Calculated properties

tetragonal Ga4 Ni1 Pd3 Sr2 (P-4m2) / r2SCAN / 3d-projected electron count per Ni site in the occupied bands: 8.9 / nickel 3d band centre (filled states only, Fermi level at zero): -1.62 eV / 4d-projected electron count per Pd site in the occupied bands: 9.4 / palladium 4d band centre (filled states only, Fermi level at zero): -3.46 eV / 4s-projected electron count per Ga site in the occupied bands: 1.3 / gallium 4s band centre (filled states only, Fermi level at zero): -6.43 eV